Q: What does DFT (PBEsol) give for ScNi4Cu (F-43m)?
A: The volume is 12.1 Å³/atom.